Computed values

When TaRu₂In intermetallic [Fm3̄m] is calculated with SOGGA11, the mean density of states in a window of roughly ±0.2 eV centred on E_F is 0.159 states/eV per atom and the average Fermi velocity is 2.660 10⁵ m/s. We ran DFT (r2SCAN) on magnesium copper gallium germanide (Mg₃CuGa₃Ge₂) [P6̄2m] and found that its mean density of states in a window of roughly ±0.2 eV centred on E_F is 0.255 states/eV per atom. We ran DFT (r2SCAN) on Au3Cu [Pm-3m] (remark: doubtful: the k-mesh, or the interpolation on it, may be too coarse) and found that its mean density of states in a window of roughly ±0.2 eV centred on E_F is 0.319 states/eV per atom and its average Fermi velocity is 8.980 10⁵ m/s. We ran DFT (PBEsol) on La1 P1 S1 Y1 [R3m] and found that its mean density of states in a window of roughly ±0.2 eV centred on E_F is 0.337 states/eV per atom, its average Fermi velocity is 6.938 10⁵ m/s, its shear modulus (VRH average) is 52.74 GPa, its Young's modulus (Voigt–Reuss–Hill average) is 132.1 GPa, its elastic constant C11 is 155.3 GPa and its elastic constant C12 is 45.53 GPa. When Ti₅Cr intermetallic [P1̄] is calculated with OFR2, the mean density of states in a window of roughly ±0.2 eV centred on E_F is 1.179 states/eV per atom. We ran optB88-vdW on scandium zirconium titanium phosphide (ScZrTi₂P₂) [I4mm] and found that its mean density of states in a window of roughly ±0.2 eV centred on E_F is 0.740 states/eV per atom. When C1 N1 Ta4 [I4̄m2] is calculated with DFT (LDA), the mean density of states in a window of roughly ±0.2 eV centred on E_F is 0.769 states/eV per atom. We ran r2SCAN-L on SrCo₂Pb₂ intermetallic [I4/mmm] (lattice parameters set to SrCo₂Sn₂ values) and found that its mean density of states in a window of roughly ±0.2 eV centred on E_F is 0.648 states/eV per atom. We ran DFT (PBEsol) on CrAu3 [Pm-3m] and found that its mean density of states in a window of roughly ±0.2 eV centred on E_F is 0.490 states/eV per atom, its average Fermi velocity is 4.708 10⁵ m/s, its spin polarisation near the Fermi level is 2.16 %, its shear modulus (VRH average) is 27.40 GPa, its Young's modulus (Voigt–Reuss–Hill average) is 77.72 GPa and its elastic constant C11 is 179.1 GPa. When Sr₂PtPd intermetallic [Fm3̄m] (lattice parameters set to Ca₂PtPd values) is calculated with TPSS, the mean density of states in a window of roughly ±0.2 eV centred on E_F is 0.139 states/eV per atom. We ran hybrid DFT (HSE06) on Ti₃Rh₂CoAl₃ intermetallic [P6̄2m] and found that its mean density of states in a window of roughly ±0.2 eV centred on E_F is 0.380 states/eV per atom, its spin polarisation near the Fermi level is 19.86 % and its largest local spin magnetic moment μ_spin is 1.181 μ_B. When BaGe2 [P-3m1] is calculated with SCAN, the mean density of states in a window of roughly ±0.2 eV centred on E_F is 0.120 states/eV per atom. We ran DFT (r2SCAN) on 1T-platinum ditelluride and found that its mean density of states in a window of roughly ±0.2 eV centred on E_F is 0.377 states/eV per atom and its average Fermi velocity is 5.078 10⁵ m/s. We ran PBEsol+SOC on ZnCu5 [P4/mmm] and found that its mean density of states in a window of roughly ±0.2 eV centred on E_F is 0.301 states/eV per atom. When Ag₄Al intermetallic [Immm] (lattice parameters set to Mg₄Al values) is calculated with DFT (r2SCAN), the mean density of states in a window of roughly ±0.2 eV centred on E_F is 0.308 states/eV per atom. When C1 N1 Ti1 W1 [Amm2] is calculated with DFT (r2SCAN), the mean density of states in a window of roughly ±0.2 eV centred on E_F is 0.269 states/eV per atom, the spin polarisation near the Fermi level is -31.43 % and the largest local spin magnetic moment μ_spin is 0.461 μ_B.